First-principles data

formula & symmetry & functional & result & measured \\
\hline
Gd2H2I3Cl & P3m1 & r2SCAN+rVV10 shifted to the HSE06 gap & refractive index at long wavelengths 2.16; electronic permittivity 4.65; refractive index at 589 nm 2.22; birefringence at long wavelengths 0.039; birefringence at 589 nm 0.047; Abbe number 25 & - \\
tetragonal RbNbO(AsO$_4$)Cl & P4/nmm, #129 & r2SCAN shifted to the HSE06 gap & refractive index at long wavelengths 1.73; electronic permittivity 3.00; refractive index at 589 nm 1.76; birefringence at long wavelengths 0.104; birefringence at 589 nm 0.110; Abbe number 35 & - \\
half-Heusler LiCdSb & - & r2SCAN+rVV10 shifted to the HSE06 gap & refractive index at long wavelengths 3.42; electronic permittivity 11.7; refractive index at 589 nm 4.26; onset of direct absorption at 1 per μm 1.11 eV; calculated onset above band gap 0.06 eV; onset of direct absorption at 10 per μm 1.94 eV & - \\
rhombohedral Rb$_3$KCaCl$_6$ & R$\bar{3}$c, #167 & r2SCAN+rVV10 shifted to the HSE06 gap & refractive index at long wavelengths 1.59; electronic permittivity 2.53; refractive index at 589 nm 1.61; birefringence at long wavelengths 0.006; birefringence at 589 nm 0.006; Abbe number 50 & - \\
triclinic C$_{11}$H$_7$O$_3$Re & P$\bar{1}$, #2 & r2SCAN+rVV10 shifted to the HSE06 gap & refractive index at long wavelengths 1.92; electronic permittivity 3.70; refractive index at 589 nm 1.98; birefringence at long wavelengths 0.122; birefringence at 589 nm 0.142; Abbe number 22 & - \\
hexagonal LaHS & P6$_3$/mmc, #194 & r2SCAN shifted to the HSE06 gap & refractive index at long wavelengths 2.53; electronic permittivity 6.38; refractive index at 589 nm 2.66; birefringence at long wavelengths 0.061; birefringence at 589 nm 0.062; Abbe number 15 & - \\
monoclinic RbPu$_4$O$_{12}$ & C2/m, #12 & r2SCAN shifted to the HSE06 gap & refractive index at long wavelengths 2.36; electronic permittivity 5.56; refractive index at 589 nm 2.30; birefringence at long wavelengths 0.107; birefringence at 589 nm 0.930; onset of direct absorption at 1 per μm 1.57 eV & - \\
yellow mercuric iodide & Cmc2$_1$, #36 & r2SCAN+rVV10 shifted to the HSE06 gap & refractive index at long wavelengths 2.30; electronic permittivity 5.29; refractive index at 589 nm 2.45; birefringence at long wavelengths 0.347; birefringence at 589 nm 0.445; Abbe number 10 & HgI2 (P42/nmc): refractive index 2.45 (at 589 nm, lower of two listed values); HgI2 (tetragonal, P42/nmc): size of the birefringence 0.293 (at 589 nm) \\
monoclinic Pb$_4$VO$_5$(BO$_3$) & P2$_1$/c, #14 & r2SCAN shifted to the HSE06 gap & refractive index at long wavelengths 2.19; electronic permittivity 4.79; refractive index at 589 nm 2.27; birefringence at long wavelengths 0.044; birefringence at 589 nm 0.056; Abbe number 20 & - \\
Cs2OsH7 & C2/c & r2SCAN shifted to the HSE06 gap & refractive index at long wavelengths 1.77; electronic permittivity 3.13; refractive index at 589 nm 1.87; birefringence at long wavelengths 0.025; birefringence at 589 nm 0.165; onset of direct absorption at 1 per μm 2.28 eV & - \\
cubic Cs$_2$AgCeI$_6$ & Fm$\bar{3}$m, #225 & r2SCAN+U shifted to the HSE06 gap & refractive index at long wavelengths 1.85; electronic permittivity 3.43; refractive index at 589 nm 1.90; Abbe number 27; onset of direct absorption at 1 per μm 4.45 eV; calculated onset above band gap 0.65 eV & - \\
Cs2SO3 & P-3m1 & r2SCAN shifted to the HSE06 gap & refractive index at long wavelengths 1.64; electronic permittivity 2.70; refractive index at 589 nm 1.66; birefringence at long wavelengths 0.043; birefringence at 589 nm 0.044; Abbe number 46 & - \\